Calculated properties

Calculations on interstitial O in TaN (space group P-6m2) (most stable site, O next to 3 Ta and 6 N, O taken from O2 gas) with PBEsol on rescaled r²SCAN geometries (remark: not checked against measurements) yield a heat of solution without zero-point correction of 0.33 eV and an energy of solution corrected for zero-point vibrations using r2SCAN frequencies of 0.42 eV.
With LDA, we obtain for wz-Ga0.75Sc0.25N containing compensating V_cation (2.08% of cation sites) and V_N (2.08% of N sites) (stress-free, one quasi-random Ga35Sc12N47 cell, lowest unconstrained path found for polarization reversal in 48 formula units) (remark: not checked against measurements) a ferroelectric switching barrier of 88.3 meV per formula unit.
With B3LYP-D4/C-PCM with 12 explicit outer waters, we obtain for [Cu(NCS)(H2O)3](aq) (tetrahedral, singlet, ligand bound by 1 N; ligand, in any protonation state: thiocyanate) an average distance from copper to the nitrogen donor atoms of the ligand of 1.897 Å, an average Cu–OH₂ bond length of 2.208 Å, a number of hydrogen bonds accepted from the solute by outer-shell water molecules of 6 and a number of hydrogen bonds donated to the solute by outer-shell water molecules of 5.
With r²SCAN-D4//PBE0-D3(BJ), we obtain for the gas-phase reaction BH2(vinyl) → BH + C2H4 (remark: not checked against measurements; the program warned about an electronic state) a reaction enthalpy at 298 K of 397.7 kJ/mol.
With r²SCAN on HSE06 geometries, we obtain for a boron–vacancy defect pair (BC–VC) in diamond (carbon) (charge -1, spin 1, about C3v symmetry, nucleus: C with 4 C at 1.54 to 1.55 Å, 2.45 Å from the atom with the most spin, mean of 6 alike) (remark: in a test radical the isotropic part was over 25% off the all-electron value) an isotropic HFCC for ¹³C of 15.7 MHz and a ¹³C anisotropic hyperfine parameter b (A∥ = a + 2b) of 2.12 MHz.
Calculations on Be on Si's site next to interstitial H in 4H-SiC (space group P63mc) (4H polytype, charge -1, nearly C3v symmetry, local vibrational mode: the 4th highest of 4, in a phonon gap) with r2SCAN (remark: its lab check passed, but had no case like this) yield a harmonic frequency ω of 647 1/cm.
Calculations on the reaction NH2* + OctSH → C8H17S* + NH3 (OctSH = 1-octanethiol) on amorphous Si3N4 with 4.3 NH2 and 4.3 NH per nm² (2.33 nm² cell, gas at 10 Pa) with transition-state theory on ωB97M-V//r²SCAN+rVV10 (remark: r2SCAN+rVV10 missed its lab check on sticking probabilities; its edge-sharing tetrahedra may be unusually reactive; one patch of a glass that a learned potential made; the slab has a lower form) yield an activation energy for reaction out of the adsorbed state from the Arrhenius equation at 250 °C of 1.20 eV, a lg(k/s⁻¹) for the reaction starting from the adsorbed state, 250 °C of 0.3, a lg(k_rev/s⁻¹), T = 250 °C of 0.6 and a log10 of the reactive sticking probability at 250 °C of -9.5.
Calculations on the reaction Al(N(CH3)2)3* + TaF5* → Al(N(CH3)2)3F* + TaF4* on Al-terminated Al3Ta(110) with RPBE//rev-vdW-DF2 (remark: this method puts whole depositions too far uphill) yield a Δ_rE for separately adsorbed species of 0.03 eV.
With PBE0-D3(BJ)//ωB97X-D3(BJ), we obtain for dissociative electron ionisation of an isolated IrI2 molecule into IrI⁺, atomic iodine and 2 outgoing electrons (remark: not checked against measurements; includes a large, rough spin-orbit shift) a thermodynamic energy threshold E_thr at 0 K of 11.40 eV.
Calculations on EtOH adsorbed on fluorinated monoclinic HfO2(001), with 7.6 bridging F per nm² (coverage 0.95 per nm², intact) with RPA+rSE@PBEsol//r²SCAN+rVV10 (remark: not checked against measurements; one of several forms of this termination; the surface is metastable, as it has a lower form) yield an adsorption energy E_ads (negative = exothermic) of -1.61 eV.
With r²SCAN+rVV10, we obtain for surface-hydroxylated hexagonal La2O3(0001) with a rearranged, OH-bearing structure, after adsorption of 5.0 × 10¹⁴ HCl molecules/cm² (1.20 nm² cell) (remark: a rebuilt layer, which a real surface needn't reach; from a provisional projection) an initial mean ICOHP of the La–O back bonds that survive modification, for surface La that ends up lifted and bonded to 3 added Cl of -3.36 eV and a mean ICOHP per surviving La–O back bond on the modified surface (lifted surface La bonded to 3 of the added Cl atoms) of -3.08 eV.
Calculations on the band of the rock of GeH3 bonded to Ge (2 modes per cell) at the reacting site after the step GeH4(g) → GeH3* + H* (at neighbouring atoms of two dimers in one row (bare Ge and bare Ge)) on clean Si(001)-2×1 (2.4 nm² cell) with PBEsol (remark: not checked against measurements; the product may have lower forms; rough, from few k-points) yield an I_IR per cell (in-plane, x + y) of 23 km/mol.
With r²SCAN + spin-orbit coupling + Boltzmann transport with a constant mean free path, we obtain for AlNi2Ta (space group Fm-3m, #225) (r2SCAN structure) (remark: not checked against measurements; the lattice has imaginary phonons at 295 K in one or more functionals) a relative resistivity change in a transverse magnetic field (orbital effect, averaged over three axes, B times mean free path of 100 T nm) of 0.56 %, a relative resistivity change in a transverse magnetic field (orbital effect, averaged over three axes, B times mean free path of 1000 T nm) of 34 %, an orbital Δρ/ρ (B ∥ I, three-axis average, Bℓ = 100 T nm) of 0.19 % and an orbital Δρ/ρ (B ∥ I, three-axis average, Bℓ = 1000 T nm) of 4.2 %.
Calculations on an O atom (bonded to 1 In, 1 Ga and 1 Zn; 3.34 Å from the defect) at an O vacancy (charge +2; the missing O was bonded to 1 In, 1 Ga and 2 Zn; nearest metals In at 2.2 Å, Ga at 2.4 Å, Zn at 2.4 Å, Zn at 2.5 Å and In at 3.6 Å) in a-InGaZnO4 obtained at a quenching rate of 270 K ps⁻¹ with HSE06 on r²SCAN geometries (remark: such values missed their lab check; a learned potential made the glass) yield an electric quadrupole coupling constant C_Q of the O-17 nucleus of 5.63 MHz.
With r2SCAN, we obtain for an In atom (with a share of the trapped electrons; neighbours O at 2.12, 2.16, 2.23, 2.29 and 2.41 Å; nearest metal In at 2.87 Å; 3.69 Å from the defect) at interstitial H (charge -1; as a hydroxyl; nearest metals Ga at 2.6 Å, In at 2.6 Å, Ga at 2.6 Å, In at 2.7 Å and Ga at 3.1 Å) in amorphous In-Ga-Zn-O (In:Ga:Zn = 2:2:1) (remark: not checked against measurements; a learned potential made the glass; it may ionize in a larger cell; metals trap two of the electrons, and in HSE06 such forms are almost never as stable as charge +1; without the cell's charged background, about 0.2 eV higher per unit of positive charge; with the core hole its sign may differ) an In 1s BE shift (initial state only) vs. mean In BE of the defect-free film of 0.43 eV and an initial-state chemical shift of the In 1s XPS binding energy from the same atom's defect-free value of 0.33 eV.
With r2SCAN, we obtain for an In atom (neighbours O at 2.04, 2.07, 2.11 and 2.14 Å; nearest metal Ga at 3.26 Å; 2.46 Å from the defect) at an O vacancy (charge +1; the missing O was bonded to 3 In and 1 Ga; nearest metals Ga at 1.9 Å, In at 2.3 Å, In at 2.5 Å, In at 2.8 Å and In at 3.5 Å) in amorphous In-Ga-Zn oxide (In:Ga:Zn = 10:1:1) (remark: not checked against measurements; a learned potential made the glass; this method's Ga and In couplings were 30 to 70% too small in two measured radicals; the isotropic part lacks core polarization; this form is never the stable one in HSE06) an isotropic hyperfine constant A_iso of ¹¹⁵In of 138 MHz, a weakest principal hyperfine coupling to the indium-115 nucleus of 127 MHz, a principal value of A(¹¹⁵In) with the second-largest magnitude of 129 MHz and a principal hyperfine parameter A_ii of ¹¹⁵In (largest in magnitude) of 157 MHz.
Calculations on sigma-5 (210)[001] symmetric tilt grain boundary in fcc Cu with Ag impurity (one solute atom per 0.86 nm²) with r2SCAN (remark: not checked against measurements) yield a surface segregation energy from a substitutional site in bulk Cu, solute at its most stable site on either fracture surface (negative if bound) of -0.86 eV.
With RPBE//rev-vdW-DF2, we obtain for the reaction EtCpH* → (EtCp)* + H* on Al/Ir-terminated IrAl(110) (EtCpH: 1-ethylcyclopentadiene) an E_TS − E_IS, with the adsorbed reactant as initial state of 1.11 eV and an apparent activation energy relative to the gas-phase reactant of 0.52 eV.
Calculations on the reaction CHNH2* → CHNH* + H* on Si-terminated TiSi(210) (axes b < c < a) with optB88-vdW//rev-vdW-DF2 (remark: the same calculation in rev-vdW-DF2 missed its lab check) yield an E_TS − E_IS, with the adsorbed reactant as initial state of 1.29 eV.
Calculations on the product complex of the gas-phase ligand exchange ScCp3 + AlH3 → ScHCp2 + AlH2Cp (singlet) with r²SCAN-D4//ωB97X-D3(BJ) (remark: not checked against measurements) yield a relative enthalpy ΔH at 298 K (isolated reactants taken as zero) of -151.8 kJ/mol.
Calculations on one N atom replacing one O atom in amorphous In-Ga-Zn oxide (In:Ga:Zn atomic ratio 3:1:1) (at an O site originally bonded to In at 2.09 Å, In at 2.12 Å, In at 2.15 Å) with HSE06 (remark: a learned potential made the glass; not checked against measurements, and a related check on crystals missed; one site in one model) yield an energy of reaction of ½N2 with the oxygen vacancy of charge +2 to give a filled site of charge -1 (Fermi level at the bottom of the conduction band, negative if energetically favourable) of 1.93 eV.
Calculations on an O atom (bonded to 1 In, 1 Ga and 2 Zn at 1.87 to 2.09 Å) in amorphous In-Ga-Zn-O (In:Ga:Zn = 2:1:1) (defect-free, quenched sample 4) with LAK on r²SCAN geometries (remark: such values missed their lab check; a learned potential made the glass) yield an electric quadrupole coupling constant C_Q of the O-17 nucleus of 3.54 MHz.
Calculations on dissociation of adsorbed SiN(CH3)2 into adsorbed N(CH3)2 and an adsorbed Si atom on Si-terminated NbSi2(10-12) with RPBE//rev-vdW-DF2 (remark: not checked against measurements) yield a Δ_rE for separately adsorbed species of 0.20 eV.
With r²SCAN+rVV10//rev-vdW-DF2, we obtain for tungsten(V) oxytrichloride (space group P42/mnm, #136) (remark: not checked against measurements; has imaginary modes) a harmonic ΔG_f(200 °C) with respect to W(s), O2(g, 1 bar) and Cl2(g, 1 bar) of -1.155 eV per atom, a harmonic ΔG_f(300 °C) with respect to W(s), O2(g, 1 bar) and Cl2(g, 1 bar) of -1.091 eV per atom and a harmonic ΔG_f(400 °C) with respect to W(s), O2(g, 1 bar) and Cl2(g, 1 bar) of -1.027 eV per atom.
Calculations on the surface reaction Al(CH3)2(ads) + RuOF4(ads) → Al(CH3)2F(ads) + RuOF3(ads) on Ru(0001) with r²SCAN+rVV10//rev-vdW-DF2 (remark: the same calculation in rev-vdW-DF2 missed its lab check; no saddle, as the path falls straight to the products; a reactant or product has no intact minimum; further bonds break past the saddle; the top lies below the separated reactants or products) yield a maximum energy along the proposed reaction path, relative to the separately adsorbed reactants of -0.01 eV.
With r²SCAN-D4//ωB97X-D3(BJ), we obtain for the gas-phase dissociative ionization e⁻ + GeCl3(OSiMe3) → GeCl3⁺ + OSiMe3 + 2 e⁻ (remark: not checked against measurements) a thermodynamic energy threshold E_thr at 0 K of 12.74 eV.
Calculations on Pd_Mo defect in a free-standing 2H-MoS2 monolayer with HSE06 yield a thermodynamically stable charge state with the Fermi level at mid-gap of 0.00 e, a most positive stable charge state of 1 e and a most negative thermodynamically stable charge of -1 e.
With r²SCAN ΔSCF, we obtain for the O atom (of those within 4 Å) whose 1s level changes most at interstitial H (charge -1) in amorphous In-Ga-Zn-O (In:Ga:Zn = 1:1:4) (remark: not checked against measurements; a learned potential made the glass; without the cell's charged background, about 0.2 eV higher per unit of positive charge; some sites include a lasting rearrangement of the glass; most sites probably have a lower form) an average O 1s chemical shift from the mean oxygen binding energy in the defect-free film (16 sites) of -0.38 eV, an O 1s chemical shift with respect to the average O 1s binding energy in the defect-free film, lowest of 16 sites of -1.05 eV, an O 1s core-level shift (CLS) from the mean O 1s BE of the defect-free film, maximum across 16 sites of 0.82 eV, an average O 1s BE shift for the 3 sites with 1 In and 2 Zn nearest neighbors (vs. the O mean in the defect-free film) of -0.90 eV and an average O 1s BE shift for the 3 sites with 1 In and 3 Zn nearest neighbors (vs. the O mean in the defect-free film) of -0.58 eV.
Calculations on a (111) superlattice of perovskite SrTiO3 and CaTiO3 (1 and 1 cation planes in turn, stress-free, space group Pmn21, pseudocubic axes a ≤ b ≤ c) with PBEsol on r²SCAN+rVV10 geometries (remark: not checked against measurements) yield a site-averaged aa component of the Sr Born effective charge tensor of 2.46 e, a mean Born effective charge Z*_bb of Sr of 2.51 e, a mean Born effective charge Z*_cc of Sr of 2.51 e, a site-averaged aa component of the Ca Born effective charge tensor of 2.48 e, a mean Born effective charge Z*_bb of Ca of 2.51 e and a mean Born effective charge Z*_cc of Ca of 2.51 e.
Calculations on the ligand exchange reaction [Co(H2O)6]³⁺ + CH2N5⁻ → [Co(CH2N5)(H2O)5]²⁺ + H2O in water (ligand, in any protonation state: 5-aminotetrazolate) with ωB97M-V/SMD//B3LYP-D4 with no outer waters (remark: this method missed its lab check; the method's mean absolute error on like measurements is 8.1 log units; a ligand is largely a radical, so the oxidation state is only formal) yield a common logarithm of the equilibrium binding constant at 25 °C of 27.0 and a ΔG°_rxn(25 °C) of -154.1 kJ/mol.
Calculations on As substituting for Si at the Σ3 (112)[1-10] symmetric tilt grain boundary in fluorite CoSi2 (one solute atom per 1.04 nm²) with r2SCAN (remark: not checked against measurements; the fracture surfaces are metastable) yield a change in ideal work of separation per segregant atom, Rice-Wang thermodynamic model, segregant remaining at its as-fractured site (negative if embrittling) of -0.92 eV, a work of separation with solute minus that without, per area (solute not moved to another surface site after cleavage) of -0.14 J m⁻² and a solute segregation energy to the free surface of CoSi2, substitutional bulk reference, no migration to another surface site after cleavage (negative favours segregation) of -1.10 eV.
Calculations on the initial uptake of HfCl4 after the inhibitor butylphosphonic acid (100 Pa; a full layer wherever it stays) on TiN(111) with a full O layer on the sites of the next N layer and one third of the O terminated by H, versus amorphous SiO2 (4.1 OH/nm²) (precursor at 10 Pa) with transition-state theory on optB88-vdW//r²SCAN+rVV10 (no better than guessing on published processes) (remark: r2SCAN+rVV10 missed its lab check on sticking probabilities; first steps on ideal surfaces, not a film's selectivity; one patch of a glass that a learned potential made; the slab has a lower form; this approach missed its lab check on selectivity; uptake on SiO2 may be too high; uptake on oxidised TiN is rough) yield a log10(rate on oxidised TiN / rate on SiO2) at 150 °C of 0.0, a log10(rate on oxidised TiN / rate on SiO2) at 250 °C of 0.0 and a log10(rate on oxidised TiN / rate on SiO2) at 350 °C of 0.0.